Calculated properties

Formula & System & Functional & Remark & In-plane stress along the cell's 5.01 Å edge (of the equally strained bulk crystal, positive if tensile) [GPa] & In-plane stress perpendicular to the cell's 5.01 Å edge (of the equally strained bulk crystal, positive if tensile) [GPa] & In-plane shear stress magnitude along the cell's 5.01 Å edge (of the equally strained bulk crystal) [GPa] & Surface stress along the cell's 5.01 Å edge (positive if tensile) [N/m] & Surface stress perpendicular to the cell's 5.01 Å edge (positive if tensile) [N/m] & Magnitude of the shear surface stress along the cell's 5.01 Å edge [N/m] \\
\hline
a free-standing (112) film of 8 cation layers cut from tetragonal (P42/nmc) ZrO2 & indexed on a 3.6 × 3.6 × 5.2 Å cell, at -1.5% biaxial strain, bare & r2SCAN+rVV10 & not checked against measurements & -7.36 & -2.57 & 0.04 & -1.51 & 7.39 & 0.04 \\